Simulation summary

## trigonal Ge (No. 164), Sb$_{\mathrm{Ge}}$ center, 1 in every 36 substituted
LAK results
calculated energy separation between the highest filled and lowest empty states: 0.000 eV